Simulation summary

DFT-r2SCAN predicts that Mg2Rh4GaSn (P4/mmm) has a stiffness coefficient c11 of 297 GPa, a stiffness coefficient c12 of 95.5 GPa, a stiffness coefficient c13 of 116 GPa, a stiffness coefficient c33 of 282 GPa, a stiffness coefficient c44 of 99.7 GPa and a stiffness coefficient c66 of 81.6 GPa.

DFT-r2SCAN predicts that Ca8Mg2Al (Imm2, orthorhombic) has an electronic DOS at the Fermi energy of 0.86 per eV per atom.

r2SCAN+rVV10 gives TlYTe2 (R-3m, rhombohedral) an electron effective mass of 0.61 m_e.

DFT-r2SCAN gives Ag5Al4 (I4/mmm) a ΔEf of 0.01 eV/atom.

DFT-r2SCAN predicts that Li4TaNb3O12 (R3, rhombohedral) has a splitting of the top two valence bands of 0.00 eV.

r2SCAN+U shifted to the HSE06 gap predicts that Y3VO6 (Cmc21, orthorhombic) has a refractive index na at 589 nm of 1.99, a RI at 589 nm (along b) of 2.02 and an index of refraction for c-polarized light (589 nm) of 2.06.

r2SCAN+U+rVV10 predicts that AgFeBrCl3 (P1, triclinic) has an absolute value of eQV_zz/h at the bromine nucleus of 146 MHz and a highest nuclear quadrupole resonance frequency of bromine of 81.6 MHz.

r2SCAN+rVV10 predicts that BaNiScSe3 (P-1) has a magnetic moment of 0.00 Bohr magnetons per atom.

DFT-r2SCAN predicts that Ti2Au2Ga (Cmmm, orthorhombic) (remark: elastically unstable) has a stiffness coefficient c44 of -23.1 GPa, a stiffness coefficient c55 of 37.3 GPa and a stiffness coefficient c66 of 65.0 GPa.

DFT-r2SCAN gives tolovkite (IrSbS) a number of electrons in occupied 3p states per S atom of 4.5 and a S 3p-band center vs. VBM (occupied states) of -4.11 eV.

r2SCAN+rVV10 gives LiAg2YBr6 (R-3, rhombohedral) a mean atomic volume of 26.9 Å³ per atom.

r2SCAN + SOC predicts that Ca2FeIr3Ga4 (P-4m2, tetragonal) has a magnetocrystalline anisotropy constant of 1.28 MJ/m³, a magnetic anisotropy energy (MAE) of 1.4 meV per magnetic atom and a magnetic polarization J (spin only) of 0.15 T.